Calculated properties

formula & symmetry & system & method & remark & result & measured \\
\hline
Ga2Bi2Te3 & R-3m & - & PBE+D3(BJ) & - & density of states within about 0.2 eV of the Fermi level 0.458 states/eV per atom & - \\
BaFe2B2O7 & #63 & - & PBE+U & - & formation energy -2.50 eV per atom & - \\
TlGaTe2 & #166 & - & RPBE & - & density of states within about 0.2 eV of the Fermi level 0.303 states/eV per atom & - \\
FePd & R-3m & -3% biaxial strain in the (0001) plane, other dimensions held & DFT (PBEsol) & - & density of states within about 0.2 eV of the Fermi level 0.719 states/eV per atom; mean Fermi velocity 4.440 10⁵ m/s; spin polarisation near the Fermi level -55.83 %; largest spin moment on one atom 2.749 μB; energy relative to the unstrained cell 37.33 meV/atom; mean in-plane stress, positive in tension -16.19 GPa & unstrained FePd (P4/mmm): ordered moment 2.9 μB (for Fe, neutron diffraction) \\
zinc-blende SiGe & #216 & - & r2SCAN meta-GGA & - & shear modulus (Hill average) 64.31 GPa; Young's modulus (Hill average) 154.0 GPa; energy relative to the P3m1 structure -14.50 meV/atom; Poisson's ratio (Hill average) 0.198; Vickers hardness (empirical estimate) 9.710 GPa & - \\
MgZnO2 & #156 & - & PBE+D3(BJ) & - & computed band gap 1.53 eV & Mg0.5Zn0.5O (alloy): band gap 4.5 eV (film) \\
Sb2Te3 & - & sheet, +4% uniaxial strain in its plane, at right angles to a shortest lattice vector & PET-OMAD-S (machine-learned potential) & - & energy relative to the unstrained cell 2.487 meV/atom; uniaxial stress, positive in tension 0.432 N/m & - \\
InAlP2 & P3m1 & - & PBEsol+D3(BJ) & - & elastic constant C33 158.0 GPa; elastic constant C44 29.54 GPa; Poisson's ratio (Hill average) 0.298; Vickers hardness (empirical estimate) 5.529 GPa; longitudinal speed of sound in a polycrystal 5.825 km/s; transverse speed of sound in a polycrystal 3.126 km/s & - \\
Ti2Ni & Fd-3m & -1.2% uniaxial strain along [001] & PET-MAD-S 1.6 (machine-learned potential) & - & energy relative to the unstrained cell 0.589 meV/atom; uniaxial stress, positive in tension -1.004 GPa & - \\
PdPtGeSi & Pm & - & DFT (PBE) & - & density of states within about 0.2 eV of the Fermi level 0.276 states/eV per atom & - \\
GaAlP2 & #156 & [0001] axis strained uniaxially by +0.8% & r2SCAN meta-GGA & - & hole mass (harmonic mean over directions) 0.340 m_e & - \\
VW2Mo3C6 & #156 & - & DFT (PBEsol) & - & volume 10.1 Å³ per atom & - \\
MoSeTe & - & sheet & r2SCAN meta-GGA & doubtful & ionization energy 5.74 eV & - \\
SrGa2TiO6 & #155 & - & DFT (PBEsol) & doubtful & hole mass (harmonic mean over directions) 1.910 m_e & - \\
Ni2Al & #164 & [11-20] axis strained uniaxially by +1.5% & DFT (PBEsol) & - & volume 11.2 Å³ per atom & - \\
CrMnSb2 & #58 & keeping the CrMnAs2 lattice & DFT (PBEsol) & - & density of states within about 0.2 eV of the Fermi level 0.739 states/eV per atom; spin polarisation near the Fermi level -21.34 %; largest spin moment on one atom 1.862 μB & - \\